compound; space group; system; functional; remark; surface energy γ [J m-2]
hexagonal CInNbTi (11-20) surface; P-6m2, hexagonal; 6.3 Å thin film; DFT-PBE; -; 2.14
orthorhombic S₂SeTe₂Zn₅ (010) surface; Imm2, orthorhombic; 6.2 Å thin film; PET-OMat-S+D3(BJ) (machine-learned potential); -; 0.54
trigonal Ge₂SeSnTe₂ (11-20) surface; P3m1, trigonal; 8.3 Å thin film; PET-OMAD-S (machine-learned potential); -; 0.30
D023 hafnium trialuminide (100) surface; I4/mmm, tetragonal; 9.8 Å thin film; DFT (LDA); -; 1.93
hexagonal RhTi (11-20) surface; P-6m2, hexagonal; 7.1 Å thin film; DFT-PBEsol; -; 1.99
α-MoSi2; I4/mmm; (110) surface, 6.8 Å film; DFT-r2SCAN; -; 2.28
tetragonal ordered In₀.₅Al₀.₅N (110) surface; I-42d, tetragonal; 6.6 Å thin film; DFT-PBE; doubtful: it includes the strain energy of another functional's geometry; 1.81
rock-salt strontia (001) surface; Fm-3m, cubic; 10.3 Å thin film; PBE+D4; doubtful: it includes the strain energy of another functional's geometry; 0.65